Calculated properties

Q: What does rev-vdW-DF2 give for Al(EtCp)Cl2 adsorbed on Al/Ir-terminated IrAl(110)?
A: The shortest bond from adsorbate Al to surface Ir is 2.45 Å, the shortest bond from adsorbate Al to surface Al is 2.67 Å, the shortest bond from adsorbate C to surface Ir is 2.21 Å, the shortest bond from adsorbate C to surface Al is 2.29 Å, the shortest bond from adsorbate Cl to surface Ir is 2.57 Å and the longest C-C bond length within the adsorbate is 1.53 Å.